Calculated properties

Formula  Symmetry  Case  Functional  Remark  Result
HfZrO4  Pc  Ta on Hf's site next to interstitial H, an ordered alloy, in its lowest form at each charge  HSE  the supercell may bias an open shell's anisotropy; a charge isn't stable at this strain; not checked against measurements  Fermi level above E_V at which the stable charge state changes between -1 and -2, with +2% biaxial strain in the (001) plane 4.783 eV
4H-SiC  P63mc  Ga on Si's site next to interstitial H, in its lowest form at each charge  HSE  the pair may not be bound; its two charges lie on unlike sites or axes; it may have changed its form; not checked against measurements  Fermi level above E_V at which the stable charge state changes between 0 and -2, with +2% biaxial strain in the (001) plane 2.512 eV